La2Zn intermetallic (space group No. 123) was studied in r²SCAN, where its net magnetization equals 0.00 μ_B/atom.

Within r²SCAN, sodium beryllium chromium sulfide (NaBeCrS3) (space group No. 63) is found to have a net magnetization of 0.00 μ_B/atom.

Within r²SCAN, Zr3AuZn8 intermetallic (space group No. 160) is found to have a net magnetization of 0.14 μ_B/atom.

Within r2SCAN+U, cerium lutetium oxide (CeLuO3) (space group No. 62) is found to have a net magnetization of 0.20 μ_B/atom.

KCuSbBr6 (space group No. 5) was studied in r2SCAN+rVV10, where its net magnetization equals 0.00 μ_B/atom.

NbFe3 intermetallic (space group No. 225) was studied in r²SCAN, where its net magnetization equals 1.49 μ_B/atom.

Within r²SCAN, Ti2VSi2 (space group P4/mbm) is found to have a net magnetization of 0.00 μ_B/atom.

Within r²SCAN, chromium iron boride (CrFeB2) (space group No. 26) is found to have a net magnetization of 0.90 μ_B/atom.

Within r2SCAN+rVV10, cobalt manganese sulfide (CoMnS2) (space group No. 115) is found to have a net magnetization of 0.50 μ_B/atom.

cobalt tantalum selenide (Co2TaSe3) (space group No. 11) was studied in r2SCAN+rVV10, where its net magnetization equals 0.00 μ_B/atom.

Within r2SCAN+rVV10, yttrium phosphide (Y7P3) (space group No. 186) is found to have a net magnetization of 0.11 μ_B/atom.

Within r2SCAN+U, europium niobium vanadium oxide (Eu2NbVO6) (space group No. 14) is found to have a net magnetization of 0.00 μ_B/atom.

Within r2SCAN+U+rVV10, TlWBr3Cl3 (space group No. 8) is found to have a net magnetization of 0.00 μ_B/atom.

Within r²SCAN, VAuAl (space group P4/nmm) is found to have a net magnetization of 0.00 μ_B/atom.

Ti3Au4In intermetallic (space group No. 123) was studied in r²SCAN, where its net magnetization equals 0.44 μ_B/atom.

sodium magnesium ruthenium oxide (Na3MgRu2O6) (space group No. 2) was studied in r²SCAN, where its net magnetization equals 0.00 μ_B/atom.

Within r²SCAN, Mn2Pd3 (space group I4/mmm) is found to have a net magnetization of 0.00 μ_B/atom.

Within r²SCAN, gadolinium technetium oxide (GdTc3O12) (space group No. 161) is found to have a net magnetization of 0.44 μ_B/atom.

Within r²SCAN, Cu5O4(AsO4)2 (space group P-1) is found to have a net magnetization of 0.00 μ_B/atom.

Within r²SCAN, cadmium iron protactinium oxide (CdFePa2O8) (space group No. 82) is found to have a net magnetization of 0.00 μ_B/atom.

Within r²SCAN, MgMn4Sn6 intermetallic (space group No. 121) is found to have a net magnetization of 0.00 μ_B/atom.

Within r²SCAN, CaMg2Ni9 intermetallic (space group No. 166) is found to have a net magnetization of 0.32 μ_B/atom.

Within r2SCAN+rVV10, C16H14MnN8 (space group P21/c) is found to have a net magnetization of 0.00 μ_B/atom.

cesium lutetium iron oxide (CsLuFeO3) (space group No. 63) was studied in r2SCAN+U, where its net magnetization equals 0.00 μ_B/atom.